Simulation summary

When ScPt2Hg (P4/mmm) is calculated with r2SCAN+SOC, the density of states within about 0.2 eV of the Fermi energy is 0.470 states/eV per atom and the average band velocity magnitude at E_F is 5.073 10⁵ m/s. When ZrRh6Al (P4/mmm) (+2% (001) biaxial strain) is calculated with MS2, the density of states within about 0.2 eV of the Fermi energy is 0.691 states/eV per atom. We ran HSE06 on Pb3YTe4 (Cmmm) and found that its density of states within about 0.2 eV of the Fermi energy is 0.328 states/eV per atom. When Ca2Pt2Al (Immm) is calculated with HSE06, the density of states within about 0.2 eV of the Fermi energy is 0.296 states/eV per atom. We ran r2SCAN on Au3GaTe4 (I-42m) and found that its density of states within about 0.2 eV of the Fermi energy is 0.539 states/eV per atom, its G_H is 11.80 GPa, its polycrystalline Young's modulus (Hill) is 33.19 GPa, its elastic stiffness constant C11 is 65.43 GPa, its elastic stiffness constant C12 is 55.93 GPa and its elastic stiffness constant C13 is 53.98 GPa. When TiSe2 (R-3m) is calculated with SOGGA, the density of states within about 0.2 eV of the Fermi energy is 0.309 states/eV per atom and the average band velocity magnitude at E_F is 3.817 10⁵ m/s. We ran SCAN on HfTaSnS6 (P3m1) (same cell size and shape as HfTaSnSe6) and found that its density of states within about 0.2 eV of the Fermi energy is 0.289 states/eV per atom. We ran r2SCAN on FeRhCu (P4/nmm) and found that its density of states within about 0.2 eV of the Fermi energy is 0.918 states/eV per atom, its electron spin polarization in an energy window around E_F is -19.23 % and its largest atomic spin magnetic moment is 2.953 Bohr magnetons. When Nb3Cr3Ge2 (R32) is calculated with PBEsol, the density of states within about 0.2 eV of the Fermi energy is 0.537 states/eV per atom. We ran LDA on Nb3CoFe2 (P4/mmm) and found that its density of states within about 0.2 eV of the Fermi energy is 1.150 states/eV per atom, its electron spin polarization in an energy window around E_F is 37.65 % and its largest atomic spin magnetic moment is 1.227 Bohr magnetons. We ran r2SCAN on V2Sn (I4/mmm) and found that its density of states within about 0.2 eV of the Fermi energy is 0.639 states/eV per atom and its average band velocity magnitude at E_F is 3.364 10⁵ m/s. We ran LDA on IrPt (I4_1/amd) and found that its density of states within about 0.2 eV of the Fermi energy is 1.142 states/eV per atom and its average band velocity magnitude at E_F is 4.531 10⁵ m/s. We ran PBEsol on Ti3MnS6 (R-3) and found that its density of states within about 0.2 eV of the Fermi energy is 0.443 states/eV per atom, its electron spin polarization in an energy window around E_F is -22.68 % and its largest atomic spin magnetic moment is 2.810 Bohr magnetons. When Y2C electride (R-3m) is calculated with LDA, the density of states within about 0.2 eV of the Fermi energy is 0.964 states/eV per atom and the average band velocity magnitude at E_F is 2.185 10⁵ m/s. When MoReS4 (P-6m2) (at 1 GPa) is calculated with r2SCAN+rVV10, the density of states within about 0.2 eV of the Fermi energy is 0.425 states/eV per atom, the electron spin polarization in an energy window around E_F is 54.52 % and the largest atomic spin magnetic moment is 0.734 Bohr magnetons. When Hf2NbAl (Cmcm) is calculated with optPBE-vdW, the density of states within about 0.2 eV of the Fermi energy is 0.824 states/eV per atom.